Computed values

At the r2SCAN meta-GGA level, the (110) surface of Ca2Ta2O7 (C2/m) (10.9 Å film) shows a surface energy of 0.84 J/m2. According to HSE06 hybrid DFT, CsRb2LaF6(010) surface (C2/m) (7.0 Å film) has a surface energy of 0.17 J/m2. At the HSE12s level, CaAuAs(11-20) surface (P-6m2) (6.5 Å film) (remark: doubtful: it includes the strain energy of another functional's geometry) shows a surface energy of 0.81 J/m2. At the HSE06 hybrid DFT level, YTi2Co2(100) surface (I4/mmm) (4.1 Å film) (remark: doubtful: it includes the strain energy of another functional's geometry) shows a surface energy of 1.63 J/m2. At the DFT (PBEsol) level, Y2GeAs(001) surface (Cmcm) (4.0 Å film) shows a surface energy of 1.22 J/m2. According to DFT-LDA, the (100) surface of In8Al (I4/mmm) (15.2 Å film) (remark: doubtful: it includes the strain energy of another functional's geometry) has a surface energy of 0.56 J/m2. According to DFT (PBEsol), the (101) surface of Fe2Al (I4/mmm) (13.6 Å film) has a surface energy of 2.45 J/m2. At the DFT (PBEsol) level, Ir2Sn3(110) surface (C2/c) (10.3 Å film) shows a surface energy of 1.29 J/m2. At the DFT-LDA level, fluorite calcium difluoride(311) surface (6.5 Å film) (remark: doubtful: it includes the strain energy of another functional's geometry) shows a surface energy of 1.13 J/m2. Measurements on CaF2 (Fm-3m) find a surface energy of 0.45 J/m² (experimental). According to PET-OMat-S (machine-learned potential), Sc6PAs5(010) surface (C2/m) (11.4 Å film) has a surface energy of 1.27 J/m2. At the r2SCAN+rVV10 level, Ta7Mo(100) surface (I4/mmm) (4.6 Å film) shows a surface energy of 2.95 J/m2. At the r2SCAN+SOC level, SrMgAuAg(11-20) surface (R3m) (7.0 Å film) (remark: doubtful: it includes the strain energy of another functional's geometry) shows a surface energy of 0.78 J/m2. According to r2SCAN meta-GGA, WNi3Zn2(110) surface (P4/mmm) (3.8 Å film) has a surface energy of 2.23 J/m2. At the optB86b-vdW level, Ti2PdSi2(100) surface (P4/mbm) (6.2 Å film) (remark: doubtful: it includes the strain energy of another functional's geometry) shows a surface energy of 2.30 J/m2. According to HSE06 hybrid DFT, Mg4ScZn5(110) surface (P4/mmm) (6.9 Å film) (remark: doubtful: it includes the strain energy of another functional's geometry) has a surface energy of 0.87 J/m2. According to r2SCAN+D3(BJ), ScAgCuIn(110) surface (F-43m) (13.8 Å film) has a surface energy of 1.60 J/m2. At the r2SCAN meta-GGA level, the (110) surface of HfZrGe2 (Pmc21) (9.4 Å film) shows a surface energy of 1.81 J/m2. At the r2SCAN+SOC level, ZrCuGeAs(100) surface (P4/nmm) (7.4 Å film) (remark: doubtful: it includes the strain energy of another functional's geometry) shows a surface energy of 1.55 J/m2. At the r2SCAN meta-GGA level, the (100) facet of aluminium antimonide (AlSb) (P42/mnm) (11.2 Å film) shows a surface energy of 0.43 J/m2. According to DFT (PBEsol), the (111) facet of dinickel boride (Ni2B) (Fm-3m) (8.3 Å film) has a surface energy of 2.07 J/m2. According to vdW-DF-cx, the (11-20) surface of KLiHgF6 (P312) (5.4 Å film) has a surface energy of 0.36 J/m2. According to DFT-LDA, TaNiCu(11-20) surface (P-6m2) (10.3 Å film) (remark: doubtful: it includes the strain energy of another functional's geometry) has a surface energy of 2.88 J/m2. At the r2SCAN meta-GGA level, EuIrSn2(001) surface (Cmcm) (3.7 Å film) shows a surface energy of 1.04 J/m2. According to HSE03, TaMo2C(11-20) surface (P63/mmc) (4.5 Å film) (remark: doubtful: it includes the strain energy of another functional's geometry) has a surface energy of 3.01 J/m2.